When ScTaN2 (P63/mmc) is calculated with PBE, the cell volume per atom is 11 Å³ per atom. When KLiBi2O6 (P-31m) is calculated with HSE06+D3, the calculated band gap is 3.2 eV.